Calculated properties

r2SCAN predicts that hexagonal Ni3Zr2Si [P63/mmc] has a Fermi-level density of states of 0.77 per eV per atom.

r2SCAN gives triclinic V2Se3 [P1] a formation energy per atom of -0.93 eV atom⁻¹.

r2SCAN gives monoclinic GaMg2Sr2 [C2/c] a real part of the dielectric constant at a wavelength of 633 nm of -9.0 and an imaginary part of the dielectric constant at a wavelength of 633 nm of 16.

r2SCAN predicts that rhombohedral Hg6NaF12 [R-3] has a Fermi-level density of states of 0.077 per eV per atom.

r2SCAN gives tetragonal AlZn4Ag3La2 [P-4m2] a real part of the dielectric constant at a wavelength of 633 nm of -6.7 and an imaginary part of the dielectric constant at a wavelength of 633 nm of 13.

r2SCAN predicts that rhombohedral Ga2HgLi8 [R-3m] has a Fermi-level DOS including spin-orbit effects of 0.34 per eV per atom.

r2SCAN gives Li2HgSnF8 [Cmmm] an electron effective mass along b of 0.47 m_0, an electron effective mass along [001] of 0.76 m_0 and an electron m* (∥ a) of 0.94 m_0.

r2SCAN gives NaCe4N5 [C2/m] an average Bader volume per Na atom of 9.1 Å3, an average Bader volume per Ce atom of 17.8 Å3 and an average Bader volume per N atom of 16.2 Å3.

r2SCAN gives the 119Sn Mössbauer spectrum of hexagonal Sn6V6Dy [P6/mmm] an average Mössbauer isomer shift (IS) referenced to CaSnO3 or SnO2 of 1.79 mm/s.

r²SCAN+rVV10 shifted to the HSE06 gap gives C7H9BO3 [P21/c] a n(589 nm) at 4° from the a axis of 1.63, a b-axis refractive index at 589 nm of 1.77 and an index of refraction at 589 nm almost perpendicular to the ab-plane of 1.98.

r2SCAN predicts that Ti4Al2CO [P-3m1] has a shear modulus μ of 111 GPa, a modulus of elasticity in tension of 269 GPa, a Poisson coefficient of 0.21, a ρ_calc of 4.25 g/cm^3, a hydrostatic bulk modulus of 155 GPa and a universal elastic anisotropy index of 0.09.

r2SCAN gives Nb2RuPd [P4/mmm] a ħω_p of 6.99 eV, a √⟨v_F²⟩ of 6.08 ×10⁵ m/s, an electrical resistivity times electron MFP of 6.33 ×10⁻¹⁶ Ω m², a lowest plasma frequency ω_p of 6.82 eV, a maximum plasma energy ħω_p of 7.32 eV and a resistivity–mean free path product along the best axis of 5.90 ×10⁻¹⁶ Ω m².

r²SCAN+rVV10 predicts that monoclinic Sn5CaBr12 [C2/m] has an average net Bader charge per Ca atom of 1.55 e, an average net Bader charge per Sn atom of 1.18 e and an average net Bader charge per Br atom of -0.62 e.

r2SCAN gives orthorhombic RhMg5Y [Cmcm] a hyperbolic bandwidth of 0.00 eV and a mean imaginary part of the interband dielectric function from 800 to 2500 nm of 55.

r2SCAN predicts that TaIrAl [I4mm] has a ρλ figure of merit along the worst transport axis of 12.2 ×10⁻¹⁶ Ω m².

r2SCAN predicts that Ta6W5Ge [Immm] has a real part of the dielectric constant at a wavelength of 633 nm of 2.4 and an imaginary part of the dielectric constant at a wavelength of 633 nm of 30.